Computed values

Sn-substituted perovskite BaZrO<sub>3</sub> (4 Sn on Zr sites per 8 formula units), single quasi-random supercell, zero stress by LDA (remark: not checked against measurements) -> energy of formation from the perovskites, 0.5 BaZrO<sub>3</sub> + 0.5 BaSnO<sub>3</sub> -79.2 meV per formula unit